isolated slab with 8 metal-atom layers built from bulk ferroelectric Pca21 ZrO2 in the (101) orientation, clean slab at -1.5% equibiaxial strain, polar axis along [001], surfaces named for the initial (as-cut) polarization direction by HSE06 on r2SCAN+rVV10 geometries (remark: not checked against measurements; the film left that phase as it relaxed, and what it became depends on the search) => surface excess energy per unit area, averaged over both sides and referenced to the equally strained crystal 1.697 J/m², total energy minus that of the strain-free bulk P21/c structure 555.1 meV per cation, vacuum level offset ΔE_vac (positive polar face minus negative polar face) 0.01 eV
H transfer from N2H4* to Me-amd* to form HMe-amd* and NH2NH* on Rh(111), HMe-amd: N,N'-dimethylacetamidine, Me-amd: N,N'-dimethylacetamidinate by rev-vdW-DF2 (remark: this method missed its lab check) => activation energy relative to the separately adsorbed reactants 0.48 eV
one H trapped in an O vacancy in amorphous InGaZnO4, defect charge +1, H bridging two In at 1.81 and 2.21 Å, H to nearest O 2.70 Å by DFT (r2SCAN) (remark: a learned potential made the glass; this method's wavenumbers just missed their lab check) => harmonic ν_max of H 1430 cm⁻¹, Q_B(H) -0.45 e
gas-phase reaction BEt → B + Et by a collision-limit estimate on PBE0-D3(BJ) (remark: not checked against measurements) => log10 k_∞ (s⁻¹), upper bound, 200 °C -22.6, log10 k_∞ (s⁻¹), upper bound, 300 °C -15.7, log10 k_∞ (s⁻¹), upper bound, 400 °C -10.8
amorphous In-Ga-Zn oxide (In:Ga:Zn = 1:4:1), O atom (bonded to 1 In and 2 Ga; 2.95 Å from the defect) at interstitial H (charge -1; as H on metal; nearest metals Ga at 1.6 Å, Ga at 2.9 Å, Ga at 3.1 Å, In at 3.2 Å and In at 3.2 Å) by DFT (r2SCAN) (remark: such values missed their lab check; a learned potential made the glass; usually not the lowest form at this charge; includes a lasting rearrangement of the glass) => ¹⁷O NMR quadrupolar coupling parameter C_Q 6.20 MHz, quadrupole asymmetry parameter η 0.33
HfZrO4 (space group Pc), F–vacancy complex (F_O–Va_Zr), polar orthorhombic phase, Hf and Zr in alternate (001) planes, charge -3, on the O site with 2 Zr at 2.04 to 2.16 Å and 1 Hf at 2.13 Å, atom: F with 1 Hf at 2.11 Å, 1 Zr at 2.19 Å and 2 O at 2.46 to 2.71 Å, part of the defect by DFT (r2SCAN) => ground-state q_Bader(F) -0.77 e
Si3Ge (P-4m2) with In on 2.08% of the Si sites (7.5×10²⁰ cm⁻³), ordered alloy, periodic array of neutral dopants, site beside 2 Si and 2 Ge, at the undoped r2SCAN lattice, site symmetry mm2, no spin-orbit coupling by DFT (r2SCAN) (remark: not checked against measurements; another form is close in energy, and other methods may prefer it) => band velocity at E_F normalised to the undoped value after correction for band folding by the dopant array 0.95, Bloch character of the unfolded band at the Fermi energy 75 %, fraction of the band's weight on indium at the Fermi surface 8.1 %, replaced-atom character of the undoped band at the Fermi surface 1.4 %
the gas-phase dissociative electron attachment e⁻ + TaCl4(NHtBu) → TaCl3(NHtBu) + Cl⁻ by B2GP-PLYP-D3(BJ)//ωB97X-D3(BJ) (remark: not checked against measurements) => reaction threshold energy from thermochemistry at 0 K 0.33 eV
MgO, vacant O site (Va_O), charge +1, spin 1/2, about Oh symmetry, nucleus: Mg with 5 O at 2.01 to 2.09 Å, with the most spin, mean of 6 alike by hybrid DFT (HSE06) => ²⁵Mg NQCC 5.94 MHz, η 0.00, Voronoi atomic spin population ρ 0.124 electrons, atomic s spin population ρ_s (PAW sphere) 0.004 electrons, integrated p spin density inside the atomic PAW sphere 0.006 electrons, d-projected spin magnetization within the atom's PAW sphere 0.003 electrons
Ag (space group Fm-3m), Ga on Ag's site at the intrinsic stacking fault on (111) by RPBE on rescaled r2SCAN geometries (VASP) (remark: not checked against measurements) => ΔE_seg (site adjacent to the fault plane, nearest position, negative = segregation favored) -0.011 eV
fluorite CaF2, interstitial Cu (Cu_i) diffusion, path: the lowest for long-range travel, charge +1 by DFT (r2SCAN) (remark: not checked against measurements) => lowest principal value of the migration dipole tensor, P_saddle − ⟨P_ground⟩ with the ground state averaged over its orientations (positive when it dilates the lattice) 1.3 eV, intermediate principal value of the saddle-point elastic dipole tensor relative to the orientation-averaged ground state (positive = expansive) 8.3 eV, largest principal value of the saddle-point elastic dipole tensor relative to the orientationally averaged ground-state dipole tensor (positive for lattice expansion) 13.9 eV
dissociation of adsorbed SiH2(CH3)2 into adsorbed SiH(CH3)2 and H on Ru(0001) by harmonic transition-state theory on optB88-vdW//rev-vdW-DF2 (remark: the same calculation in rev-vdW-DF2 missed its lab check on barriers; it probably has a faster way to split; no saddle was found on the path; a reactant or product has no intact minimum) => log10 of the backward rate constant in site⁻¹ s⁻¹ at 300 °C and unit coverages 12.7
amorphous phosphosilicate with a 1:8 phosphorus-to-silicon atom ratio (represented by Si32P4O74), reaction Si-O + NH3 → Si-NH2 + H-O of one molecule with one Si-O bond, at a typical Si–O–Si linkage of 161°, breaking bond 1.6 Å, target Si bonded to 4 O, leaving O to 2 Si by rev-vdW-DF2 on r2SCAN+rVV10 geometries (remark: the same calculation in r2SCAN+rVV10 missed its lab check on reaction energies; the glass is a bond-switching model; other bonds change too; the attacked bond doesn't fully break) => overall reaction energy from the free gas molecule and guest-free glass to the product (negative if downhill) 0.67 eV
O_i in an m-HfO2(001) stack with Ti3AlC(001) electrodes on both sides, at a distance of 7.6 Å from the surface atomic plane of the electrode at interface 1, within monoclinic HfO2, areal concentration 7.5×10¹³ cm⁻² by hybrid DFT (HSE06) (remark: one site in one model; the defect moves or rebonds away from this site; run without spin) => stable charge state for E_F at the electrode Fermi level -2 e, electron transfer to the electrode from the defect (QTAIM/Bader), number of electrons -0.48, nearest-neighbor distance of the O atom, to Hf 2.03 Å, q_B(O), the net Bader charge -1.35 e
breakup of free BH2(OH2)⁻ (a cluster of weakly interacting fragments) into the BH2⁻ anion and neutral H2O by ωB97M-V//ωB97X-D3(BJ) (remark: not checked against measurements; a ground state's spin is unsure) => dissociation energy at 0 K 3.87 eV
pseudomorphic Co overlayer on Re(0001) by r2SCAN+rVV10 (remark: this method missed its lab check on wetting) => binding energy per atom of the first monolayer relative to free atoms (positive = bound) 4.81 eV, energy change per atom on swapping the first monolayer with the substrate's outermost layer 0.60 eV
Cu2O(100) with 5.6 bridging OH/nm² (model of native copper oxide), inhibitor layer of acetic acid (bound by AcOH + OH* → C2H3O2* + H2O), 1.43 nm² slab cell, inhibitor loading 0.7 molecules/nm² by r2SCAN+rVV10 => fraction of the surface shadowed by the molecules' van der Waals spheres 0.13, widest opening diameter 11.3 Å, mean height of the topmost atoms of the molecules above the surface 3.0 Å
reaction CHC* → CH* + C* on Si-terminated HfSi(210) (axes b < c < a) by r2SCAN+rVV10//rev-vdW-DF2 (remark: the same calculation in rev-vdW-DF2 missed its lab check; the surface itself rearranges) => barrier height from the adsorbed reactant to the transition state 1.78 eV
Mg (space group Im-3m), (110) top surface, current in that plane and perpendicular to [1-11], single crystal with fully diffuse surfaces by r2SCAN + a Boltzmann size-effect model (remark: not checked against measurements; the phonons aren't converged; the lattice has imaginary phonons at 295 K in one or more functionals) => electrical resistivity at T = 295 K for a square cross-section interconnect line with 5 nm width 24.8 μΩ cm, electrical resistivity at T = 295 K for a square cross-section interconnect line with 10 nm width 15.3 μΩ cm, electrical resistivity at T = 295 K for a square cross-section interconnect line with 20 nm width 10.5 μΩ cm
(001) superlattice composed of the perovskites SrTiO3 and BaTiO3, 3 and 1 cation planes in turn, stress-free, space group Pc, pseudocubic axes a ≤ b, single domain at 0 K and fixed strain by DFT (PBEsol) (remark: the same calculation in r2SCAN+rVV10 missed its lab check; seems to include a switch that may be irreversible; the cell is polar, so this may be a frozen ferroelectric's response; omits the quantum motion that keeps real SrTiO3 non-polar) => relative permittivity perpendicular to the layers, evaluated between ±1 MV/cm 272, polarization induced by 1 MV/cm (normal to the layers, in the stiffer sense) 9.27 μC/cm², energy density stored at 1 MV/cm (normal to the layers, in the stiffer sense) 3.97 J/cm³, polarization induced by 1 MV/cm (normal to the layers, in the softer sense) 38.77 μC/cm², energy density stored at 1 MV/cm (normal to the layers, in the softer sense) 3.44 J/cm³
an O vacancy in amorphous In-Ga oxide (In:Ga = 1:2), 180-atom sample no. 5, Fermi level at the conduction band minimum, against ½O2 by hybrid DFT (HSE06) (remark: a learned potential made the glass; not checked against measurements) => lowest defect formation energy over all sites, charge state +2 2.44 eV, lowest defect formation energy over all sites, charge state 0 2.73 eV
SiH3 adlayer on the Mo/Si-terminated (110) surface of tetragonal MoSi2, surface cell area 1.25 nm² by r2SCAN+rVV10//rev-vdW-DF2 (remark: not checked against measurements) => adlayer formation energy per adsorbate at 0.8/nm², with gaseous SiH4 and H2 as reference states -1.04 eV, adlayer formation energy per adsorbate at 2.4/nm², with gaseous SiH4 and H2 as reference states -1.12 eV, adlayer formation energy per adsorbate at 3.2/nm², with gaseous SiH4 and H2 as reference states -1.13 eV, adlayer formation energy per adsorbate at 4.0/nm², with gaseous SiH4 and H2 as reference states -1.13 eV, adlayer formation energy per adsorbate at 4.8/nm², with gaseous SiH4 and H2 as reference states -1.08 eV, adlayer formation energy per adsorbate at 5.6/nm², with gaseous SiH4 and H2 as reference states -1.04 eV
cubic BP, F incorporated on the P sublattice (F_P), charge state 0, optimized geometry with off-center F, 1E20 defects/cc by r2SCAN + T-matrix and Boltzmann transport (remark: this method missed its lab check) => lattice thermal conductivity at 300 K with defect scattering from the mass difference only 408 W/m·K, lattice thermal conductivity at 300 K with defect scattering from force-constant changes only 132 W/m·K
α-cristobalite SiO2(101) with 4.9 NH2 per nm², reaction N-H* + HfCl4 → N-HfCl3* + HCl (first ligand exchange), 1.63 nm² cell by HSE06-D3(BJ)//r2SCAN+rVV10 (remark: r2SCAN+rVV10 missed its lab check on barriers; the surface is metastable, as it has a lower form) => E_a from the adsorbed state 1.20 eV, apparent barrier referenced to separated reactants -0.61 eV, activation energy of the reverse reaction starting from the adsorbed products 0.09 eV, overall kinetic barrier for reaction and desorption (largest cumulative climb between any state and a later one) 1.43 eV